DFT results

Ba2OTe (space group Cmcm); r2SCAN+rVV10; Te a-axis RMS displacement at 298 K 0.103 Å; rms displacement of Te along the b axis at 298 K 0.113 Å; root mean square atomic displacement (Te, ∥ c, 298 K) 0.140 Å
matlockite-type strontium fluorobromide; r2SCAN; nearest-neighbour Sr–F distance 2.51 Å; nearest-neighbour Sr–Br distance 3.23 Å
Y2Ag2Se3S (space group Cm); r2SCAN; highest longitudinal-optic (LO) polar mode frequency 300 1/cm
Y2Hf2O5Se2 (space group I4/mmm); r2SCAN; static dielectric constant 16
chromium diantimonide (CrSb2) (space group Pnnm); r2SCAN; percent expansion of the a axis for 1% volume expansion 0.29; relative change in lattice constant b (%) for a volume expansion of 1% 0.32; percent expansion of the c axis for 1% volume expansion 0.38
InScBa2S5 (space group Cmc21), for T = 600 K; r2SCAN+rVV10; median mean free path of heat-carrying phonons 15 nm; median heat-carrier speed 2.2 km s⁻¹; median relaxation time of heat-carrying phonons 5.7 ps
NbCaSi2O7 (space group C2); r2SCAN and HSE06; elastic constant C44 74.5 GPa; elastic constant C55 95.5 GPa; elastic constant C66 66.1 GPa; elastic constant C15 -21.8 GPa; elastic constant C25 39.8 GPa; elastic constant C35 8.7 GPa
SrMn(BO3)2 (space group R-3), at 300 K; r2SCAN+U; force from third-order IFCs as % of that from second-order IFCs at classical thermal displacements 14; Γ_4ph as a percentage of Γ_total for heat-carrying phonons 6; coherence contribution to lattice thermal conductivity in percent 3
Ga2Sr3N4 (space group Pnna); r2SCAN; mean on-site force constant Φii of Sr 108 N/m; mean on-site force constant Φii of Ga 265 N/m; mean on-site force constant Φii of N 168 N/m
rubidium hexafluorobismuthate (RbBiF6) (space group R-3), mobile holes (h⁺); r2SCAN + spin-orbit coupling (remark: The holes are so heavy that they may hop rather than move in bands, which the calculation assumes); Seebeck coefficient S at room temperature and doping concentration 1e+18 cm⁻³ 876 μV K⁻¹; Seebeck coefficient S at room temperature and doping concentration 1e+19 cm⁻³ 678 μV K⁻¹; Seebeck coefficient S at room temperature and doping concentration 1e+20 cm⁻³ 480 μV K⁻¹; Seebeck coefficient S at room temperature and doping concentration 1e+21 cm⁻³ 281 μV K⁻¹
PdZn2O4 (space group Imma), for T = 300 K; r2SCAN; a-axis phonon thermal conductivity κph 13 W/(m·K); lattice thermal conductivity along the b axis 21 W/(m·K); κ_lat (c axis) 15 W/(m·K)
niobium oxyphosphate (NbO(PO4)) (space group Pna21); r2SCAN; E_f -2.7 eV/atom
Al3Na4Si3O12I (space group P-43n); r2SCAN; frequency of the most intense Raman mode 447 1/cm; strongest Raman peak area as % of total spectral area 35; scattering efficiency of the strongest Raman line 13 ×10⁻⁹ per cm per sr; total Raman efficiency S_tot 36 ×10⁻⁹ per cm per sr; mean ε∞ 2.35
K2CaThSe4 (space group P2/m); r2SCAN+rVV10; cV(298 K) 0.289 J/g·K
LaCrSbO6 (space group Cc); r2SCAN+U and HSE06; maximum thickness-shear electromechanical coupling coefficient k² 1.3 %; largest thin-film piezoelectric coefficient e31,f 0.36 C m⁻²; max. energy harvesting FoM 0.89 GPa
Ba12Cl5F19 (space group P-62m); r2SCAN; frequency of the most intense Raman mode 222 1/cm; strongest Raman peak area as % of total spectral area 20; scattering efficiency of the strongest Raman line 13 ×10⁻⁹ per cm per sr; total Raman efficiency S_tot 66 ×10⁻⁹ per cm per sr; mean ε∞ 2.61